DFT results

| formula | symmetry | functional | static dielectric constant κ |
|---|---|---|---|
| lithium yttrium molybdenum oxide LiYMo3O8 | P3m1 | r²SCAN+U and HSE06 | 19 |
| Mg7Si8O22(O2) | C2/m | r2SCAN meta-GGA | 6 |
| orthorhombic dicalcium germanide | - | r2SCAN meta-GGA | 24 |
| MgV2O4 | I41/a | PBEsol+U | 12 |
| strontium niobium vanadium oxide Sr2NbVO6 | I4/m | r²SCAN+U and HSE06 | 29 |
| tetragonal Na3PS4 | P-421c | r2SCAN meta-GGA | 10 |
| calcium scandium ruthenium oxide Ca2ScRuO6 | P21/c | r²SCAN and HSE06 | 25 |
| chromium(II) orthosilicate | Fddd | r²SCAN+U and HSE06 | 11 |
| NdZnSbO | P4/nmm | r2SCAN meta-GGA | 24 |
| copper phosphide Cu3P11 | Cm | r2SCAN meta-GGA | 13 |
| lithium antimonate | Pnna | r2SCAN meta-GGA | 12 |
| ZnN2H4Te | P21 | r²SCAN and r²SCAN+rVV10 | 6 |